Simulation summary

| Formula | Symmetry | Case | Theory | Result |
|---|---|---|---|---|
| GeSb2Se4 | - | two-dimensional crystal | DFT-PBE | average distance from each atom to its closest neighbor 2.789 angstrom; thickness d from the bottommost to the topmost atom 10.57 angstrom; unit-cell parameter a 4.017 angstrom; average distance from the Se site to its first coordination shell 2.924 angstrom |
| HfZr2SnO8 | Amm2, #38 | [001]–[100] shear strain: +6.75% | DFT-PBEsol | average distance from each atom to its closest neighbor 2.043 angstrom; smallest first-neighbour distance of tin 2.053 angstrom; maximum first-shell bond length around tin 2.073 angstrom |
| Pb3ZrTi2O9 | P4mm | +2% biaxial strain in the (001) plane, other dimensions held | DFT-PBEsol | average distance from each atom to its closest neighbor 2.056 angstrom; smallest first-neighbour distance of zirconium 1.963 angstrom; maximum first-shell bond length around zirconium 2.073 angstrom |
| Cd2Zn2SeSTe2 | P3m1, #156 | in the Hg2Zn2SeSTe2 lattice | DFT-PBEsol | average distance from each atom to its closest neighbor 2.504 angstrom; ⟨d_NN⟩ (Cd site, 4-fold coordination) 2.658 angstrom |
| ordered Hf0.5Zr0.5N | P-6m2, #187 | under biaxial strain of +3% in the (11-20) plane, other dimensions fixed | DFT-PBE | average distance from each atom to its closest neighbor 2.305 angstrom; smallest first-neighbour distance of zirconium 2.332 angstrom; maximum first-shell bond length around zirconium 2.382 angstrom |
| CeLaTe6 | - | two-dimensional crystal, isotropic in-plane strain of +0.5% | DFT-PBEsol | average distance from each atom to its closest neighbor 3.156 angstrom; thickness d from the bottommost to the topmost atom 9.143 angstrom; smallest first-neighbour distance of lanthanum 3.237 angstrom; maximum first-shell bond length around lanthanum 3.351 angstrom |
| Mg2ZnO3 | P-3m1 | +1% biaxial strain in the (11-20) plane, other dimensions held | DFT-PBEsol | average distance from each atom to its closest neighbor 2.117 angstrom; smallest first-neighbour distance of magnesium 2.108 angstrom; maximum first-shell bond length around magnesium 2.135 angstrom |
| Zr4Ni4GeSi3 | Pm | on the lattice of Ti4Ni4GeSi3 | DFT-PBEsol | average distance from each atom to its closest neighbor 2.373 angstrom; average distance from the Zr site to its first coordination shell 2.756 angstrom |
| Co3Pt2Cu3 | P4mm | +5.4% shear strain between [001] and [110] | DFT-PBEsol | average distance from each atom to its closest neighbor 2.482 angstrom; smallest first-neighbour distance of cobalt 2.413 angstrom; maximum first-shell bond length around cobalt 2.743 angstrom |
| Al3BN4 | P-43m | +3.6% biaxial strain in the (001) plane, other dimensions held | DFT-PBEsol | average distance from each atom to its closest neighbor 1.779 angstrom; smallest first-neighbour distance of boron 1.693 angstrom; maximum first-shell bond length around boron 1.693 angstrom |
| Rb4Sb3Br3 | Cm, #8 | in the K4Sb3Br3 lattice | DFT-PBEsol | average distance from each atom to its closest neighbor 3.082 angstrom; average distance from the Rb site to its first coordination shell 3.632 angstrom |
| Cd5S3Se2 | R3m | -1.5% biaxial strain in the (11-20) plane, other dimensions held | DFT-PBEsol | average distance from each atom to its closest neighbor 2.517 angstrom; smallest first-neighbour distance of selenium 2.581 angstrom; maximum first-shell bond length around selenium 2.607 angstrom |